Crystal; Space group; Theory; Remark; Formation energy [eV per atom]; experiment
SnS₂; Pa3̄; rev-vdW-DF2; doubtful: it includes the strain energy of another functional's geometry; -0.34; SnS2 (P-3m1): formation enthalpy = -153.6 kJ/mol (298 K)